Simulation summary

DFT (r2SCAN) gives orthorhombic Zn4CuCa (space group Pmma) a bare Drude plasma energy of 5.72 eV, a minimum Drude plasma frequency over polarization directions of 4.00 eV, an energy of the lowest-lying plasmon of 11.77 eV, a localized surface plasmon resonance quality factor −ε_1/ε_2 at 633 nm of 0.74, a solar-weighted absorptance of an optically thick sample of 26 % and a VLT (10 nm film) of 25 %.
DFT (r2SCAN) predicts that Pd3Ga2 (space group R-3m) has a bare Drude plasma energy of 6.25 eV, a minimum Drude plasma frequency over polarization directions of 4.58 eV, an energy of the lowest-lying plasmon of 12.50 eV, a localized surface plasmon resonance quality factor −ε_1/ε_2 at 633 nm of 0.72, a solar-weighted absorptance of an optically thick sample of 36 % and a VLT (10 nm film) of 39 %.
DFT (r2SCAN) gives orthorhombic Ni3Co (space group Pmm2) a bare Drude plasma energy of 6.69 eV, a minimum Drude plasma frequency over polarization directions of 6.46 eV, a localized surface plasmon resonance quality factor −ε_1/ε_2 at 633 nm of 0.59, a solar-weighted absorptance of an optically thick sample of 27 %, a VLT (10 nm film) of 16 % and a width of the photon-energy range with hyperbolic dispersion of 0.00 eV.
DFT (r2SCAN) gives tetragonal Ga10PtLa2 (space group I4/mmm) a bare Drude plasma energy of 3.46 eV, a minimum Drude plasma frequency over polarization directions of 2.39 eV, an energy of the lowest-lying plasmon of 13.83 eV, a localized surface plasmon resonance quality factor −ε_1/ε_2 at 633 nm of 0.11, a solar-weighted absorptance of an optically thick sample of 37 % and a VLT (10 nm film) of 16 %.
DFT (r2SCAN) gives CaPd2Ga2 (space group I4/mmm) a bare Drude plasma energy of 5.07 eV, a minimum Drude plasma frequency over polarization directions of 4.86 eV, an energy of the lowest-lying plasmon of 3.11 eV, a transparency window width above the plasmon energy of 0.00 eV, a localized surface plasmon resonance quality factor −ε_1/ε_2 at 633 nm of 1.1 and a solar-weighted absorptance of an optically thick sample of 30 %.
r2SCAN+U gives cubic Rh4Cu3SrO12 (space group Im-3) a bare Drude plasma energy of 1.80 eV, a solar-weighted absorptance of an optically thick sample of 67 %, a VLT (10 nm film) of 41 % and a mean imaginary part of the interband dielectric function from 800 to 2500 nm of 7.7.
DFT (r2SCAN) predicts that monoclinic Ru2GeP (space group P21/c) has a bare Drude plasma energy of 1.67 eV, a minimum Drude plasma frequency over polarization directions of 1.49 eV, an energy of the lowest-lying plasmon of 22.36 eV, a solar-weighted absorptance of an optically thick sample of 52 %, a VLT (10 nm film) of 24 % and a width of the photon-energy range with hyperbolic dispersion of 0.00 eV.
DFT (r2SCAN) predicts that orthorhombic Ni5BaSi2 (space group Immm) has a bare Drude plasma energy of 3.50 eV, a minimum Drude plasma frequency over polarization directions of 2.82 eV, an energy of the lowest-lying plasmon of 12.83 eV, a localized surface plasmon resonance quality factor −ε_1/ε_2 at 633 nm of 0.31, a solar-weighted absorptance of an optically thick sample of 41 % and a VLT (10 nm film) of 29 %.
DFT (r2SCAN) predicts that cubic PdAs3 (space group Im-3) has a bare Drude plasma energy of 3.16 eV, an energy of the lowest-lying plasmon of 18.31 eV, a solar-weighted absorptance of an optically thick sample of 46 %, a VLT (10 nm film) of 20 % and a mean imaginary part of the interband dielectric function from 800 to 2500 nm of 26.
r2SCAN+rVV10 gives monoclinic InBa2SbAs (space group P21/m) a bare Drude plasma energy of 1.53 eV, a minimum Drude plasma frequency over polarization directions of 1.07 eV, an energy of the lowest-lying plasmon of 10.28 eV, a solar-weighted absorptance of an optically thick sample of 66 %, a VLT (10 nm film) of 41 % and a width of the photon-energy range with hyperbolic dispersion of 0.03 eV.
DFT (r2SCAN) predicts that monoclinic Zn2Cu4Ni3 (space group C2/m) has a bare Drude plasma energy of 6.18 eV, an energy of the lowest-lying plasmon of 11.04 eV, a localized surface plasmon resonance quality factor −ε_1/ε_2 at 633 nm of 0.46, a solar-weighted absorptance of an optically thick sample of 33 %, a VLT (10 nm film) of 27 % and a width of the photon-energy range with hyperbolic dispersion of 0.00 eV.
DFT (r2SCAN) gives orthorhombic ZnCaGe (space group Pnma) a bare Drude plasma energy of 1.69 eV, a minimum Drude plasma frequency over polarization directions of 1.39 eV, an energy of the lowest-lying plasmon of 14.03 eV, a solar-weighted absorptance of an optically thick sample of 49 %, a VLT (10 nm film) of 17 % and a width of the photon-energy range with hyperbolic dispersion of 0.00 eV.
DFT (r2SCAN) gives orthorhombic Pt4Ca3As4 (space group Pmmm) a bare Drude plasma energy of 2.92 eV, a minimum Drude plasma frequency over polarization directions of 2.38 eV, an energy of the lowest-lying plasmon of 14.42 eV, a localized surface plasmon resonance quality factor −ε_1/ε_2 at 633 nm of 0.04, a solar-weighted absorptance of an optically thick sample of 52 % and a VLT (10 nm film) of 40 %.
r2SCAN+rVV10 gives YAlC (space group Cmcm) a bare Drude plasma energy of 2.76 eV, a minimum Drude plasma frequency over polarization directions of 2.33 eV, an energy of the lowest-lying plasmon of 16.76 eV, a solar-weighted absorptance of an optically thick sample of 57 %, a VLT (10 nm film) of 33 % and a width of the photon-energy range with hyperbolic dispersion of 0.00 eV.
DFT (r2SCAN) predicts that orthorhombic Ga5Zn4Mg2 (space group Immm) has a bare Drude plasma energy of 7.55 eV, a minimum Drude plasma frequency over polarization directions of 6.57 eV, an energy of the lowest-lying plasmon of 13.26 eV, a localized surface plasmon resonance quality factor −ε_1/ε_2 at 633 nm of 1.3, a solar-weighted absorptance of an optically thick sample of 15 % and a VLT (10 nm film) of 11 %.
DFT (r2SCAN) predicts that hexagonal SnAuSc4N2 (space group P-6m2) has a bare Drude plasma energy of 3.36 eV, a minimum Drude plasma frequency over polarization directions of 1.29 eV, an energy of the lowest-lying plasmon of 7.01 eV, a localized surface plasmon resonance quality factor −ε_1/ε_2 at 633 nm of 0.37, a solar-weighted absorptance of an optically thick sample of 46 % and a VLT (10 nm film) of 40 %.
DFT (r2SCAN) gives tetragonal Ru5WZr2B2 (space group P4/mbm) a bare Drude plasma energy of 2.32 eV, a minimum Drude plasma frequency over polarization directions of 2.05 eV, an energy of the lowest-lying plasmon of 11.16 eV, a solar-weighted absorptance of an optically thick sample of 44 %, a VLT (10 nm film) of 13 % and a width of the photon-energy range with hyperbolic dispersion of 0.00 eV.
DFT (r2SCAN) gives orthorhombic Al5Ru6Mo (space group Immm) a bare Drude plasma energy of 3.80 eV, a minimum Drude plasma frequency over polarization directions of 2.92 eV, a solar-weighted absorptance of an optically thick sample of 46 %, a VLT (10 nm film) of 21 % and a mean imaginary part of the interband dielectric function from 800 to 2500 nm of 31.
DFT (r2SCAN) predicts that cubic Fe4MoZr (space group F-43m) has a bare Drude plasma energy of 3.05 eV, an energy of the lowest-lying plasmon of 9.19 eV, a localized surface plasmon resonance quality factor −ε_1/ε_2 at 633 nm of 0.05, a solar-weighted absorptance of an optically thick sample of 38 %, a VLT (10 nm film) of 15 % and a mean imaginary part of the interband dielectric function from 800 to 2500 nm of 50.
DFT (r2SCAN) gives tetragonal GaPt2BaGe (space group I4mm) a bare Drude plasma energy of 5.07 eV, a minimum Drude plasma frequency over polarization directions of 4.11 eV, an energy of the lowest-lying plasmon of 11.90 eV, a localized surface plasmon resonance quality factor −ε_1/ε_2 at 633 nm of 0.99, a solar-weighted absorptance of an optically thick sample of 41 % and a VLT (10 nm film) of 46 %.
DFT (r2SCAN) gives hexagonal Al3RhSc3Ge2 (space group P-62m) a bare Drude plasma energy of 2.74 eV, a minimum Drude plasma frequency over polarization directions of 2.67 eV, an energy of the lowest-lying plasmon of 16.33 eV, a solar-weighted absorptance of an optically thick sample of 51 %, a VLT (10 nm film) of 22 % and a width of the photon-energy range with hyperbolic dispersion of 0.00 eV.
DFT (r2SCAN) predicts that monoclinic Zr2Se2S (space group C2/c) has a bare Drude plasma energy of 3.24 eV, a minimum Drude plasma frequency over polarization directions of 2.39 eV, an energy of the lowest-lying plasmon of 1.53 eV, a transparency window width above the plasmon energy of 0.00 eV, a solar-weighted absorptance of an optically thick sample of 56 % and a VLT (10 nm film) of 54 %.
DFT (r2SCAN) predicts that tetragonal Ga2Pt9Sb (space group P4/mmm) has a bare Drude plasma energy of 2.41 eV, a minimum Drude plasma frequency over polarization directions of 2.12 eV, an energy of the lowest-lying plasmon of 22.96 eV, a solar-weighted absorptance of an optically thick sample of 42 %, a VLT (10 nm film) of 10 % and a width of the photon-energy range with hyperbolic dispersion of 0.00 eV.
DFT (r2SCAN) predicts that monoclinic AuNi4N (space group C2/c) has a bare Drude plasma energy of 2.83 eV, a minimum Drude plasma frequency over polarization directions of 2.43 eV, a localized surface plasmon resonance quality factor −ε_1/ε_2 at 633 nm of 0.16, a solar-weighted absorptance of an optically thick sample of 40 %, a VLT (10 nm film) of 26 % and a width of the photon-energy range with hyperbolic dispersion of 0.00 eV.
DFT (r2SCAN) gives NiRhPt2 (space group I4/mmm) a bare Drude plasma energy of 5.60 eV, a minimum Drude plasma frequency over polarization directions of 4.59 eV, a localized surface plasmon resonance quality factor −ε_1/ε_2 at 633 nm of 0.64, a solar-weighted absorptance of an optically thick sample of 25 %, a VLT (10 nm film) of 14 % and a width of the photon-energy range with hyperbolic dispersion of 0.00 eV.
DFT (r2SCAN) gives monoclinic Ir2RuSc8 (space group C2/m) a bare Drude plasma energy of 2.14 eV, a minimum Drude plasma frequency over polarization directions of 1.65 eV, an energy of the lowest-lying plasmon of 12.77 eV, a solar-weighted absorptance of an optically thick sample of 50 %, a VLT (10 nm film) of 26 % and a width of the photon-energy range with hyperbolic dispersion of 0.00 eV.
r2SCAN+rVV10 gives Rb2Cu2AuBr6 (space group C2/m) a bare Drude plasma energy of 1.55 eV, a minimum Drude plasma frequency over polarization directions of 0.11 eV, an energy of the lowest-lying plasmon of 20.94 eV, an interband absorption onset energy of 0.55 eV, a solar-weighted absorptance of an optically thick sample of 84 % and a VLT (10 nm film) of 85 %.
DFT (r2SCAN) gives orthorhombic ordered SrIn0.75Ga0.25 (space group Pmm2) a bare Drude plasma energy of 3.39 eV, a minimum Drude plasma frequency over polarization directions of 1.30 eV, an energy of the lowest-lying plasmon of 10.25 eV, a localized surface plasmon resonance quality factor −ε_1/ε_2 at 633 nm of 0.30, a solar-weighted absorptance of an optically thick sample of 42 % and a VLT (10 nm film) of 32 %.
DFT (r2SCAN) predicts that tetragonal Ga3Pt4HfCa2 (space group P-4m2) has a bare Drude plasma energy of 2.90 eV, a minimum Drude plasma frequency over polarization directions of 1.96 eV, an energy of the lowest-lying plasmon of 13.46 eV, a localized surface plasmon resonance quality factor −ε_1/ε_2 at 633 nm of 0.47, a solar-weighted absorptance of an optically thick sample of 42 % and a VLT (10 nm film) of 32 %.
DFT (r2SCAN) predicts that tetragonal Zn9Au4Ca (space group I4/mcm) has a bare Drude plasma energy of 4.64 eV, a minimum Drude plasma frequency over polarization directions of 4.36 eV, an energy of the lowest-lying plasmon of 10.52 eV, a localized surface plasmon resonance quality factor −ε_1/ε_2 at 633 nm of 0.54, a solar-weighted absorptance of an optically thick sample of 27 % and a VLT (10 nm film) of 21 %.
DFT (r2SCAN) gives Ni3Mg2Si Laves phase a bare Drude plasma energy of 3.77 eV, a minimum Drude plasma frequency over polarization directions of 2.71 eV, an energy of the lowest-lying plasmon of 17.42 eV, a localized surface plasmon resonance quality factor −ε_1/ε_2 at 633 nm of 0.62, a solar-weighted absorptance of an optically thick sample of 37 % and a VLT (10 nm film) of 30 %.
DFT (r2SCAN) predicts that rhombohedral Zr3Ag3S8 (space group R-3m) has a bare Drude plasma energy of 1.67 eV, a minimum Drude plasma frequency over polarization directions of 1.52 eV, an energy of the lowest-lying plasmon of 0.78 eV, a transparency window width above the plasmon energy of 0.00 eV, a solar-weighted absorptance of an optically thick sample of 71 % and a VLT (10 nm film) of 48 %.